Calculated properties

| Formula | Space group | Method | net spin moment [Bohr magnetons per atom] |
|---|---|---|---|
| Gd4Ni2Zn3 | P2/m | r2SCAN | 0.00 |
| TlCuPaTe3 | Cmcm | r2SCAN+rVV10 | 0.00 |
| Y2PaMoO8 | Cmmm | r2SCAN | 0.00 |
| KNa2NpF6 | R3 | r2SCAN | 0.40 |
| AgCrSnSe2S2 | Imm2 | r2SCAN | 0.00 |
| EuP5O14 | P21/c | r2SCAN | 0.30 |
| Y6Ru2Bi | Immm | r2SCAN | 0.05 |
| Mn2Co4GaGe | R-3m | r2SCAN | 1.16 |
| K2Na4Co2O5 | P42/mnm | r2SCAN+U | 0.00 |
| La3Ce2ThP6 | C2/m | r2SCAN+rVV10 | 0.15 |
| TiCuAu4 | Pmmm | r2SCAN | 0.00 |
| MnRu5Ga4 | P4/mmm | r2SCAN | 0.00 |
| EuHf2N3 | P-3m1 | r2SCAN | 1.15 |
| RbZn2F6 | P-31m | r2SCAN | 0.11 |
| Sr2Rh3IrSb4 | P-4m2 | r2SCAN | 0.00 |
| FrVP2S7 | C2 | r2SCAN+rVV10 | 0.00 |
| Fe4OF7 | Cmc21 | r2SCAN+U | 0.08 |
| Na5W14O44 | P-1 | r2SCAN+U | 0.02 |
| Rb2TlTiI6 | P-1 | r2SCAN+U+rVV10 | 0.00 |
| Cu3B7O13Cl | F-43c | r2SCAN+U | 0.00 |
| Mn2Sb3O6Cl | P2/c | r2SCAN+U+rVV10 | 0.00 |
| Ti4IrPd3 | P4/mmm | r2SCAN | 0.00 |
| Ni4PtCu4 | I4/mmm | r2SCAN | 0.00 |
| Li3Sc2USe6 | C2/m | r2SCAN | 0.00 |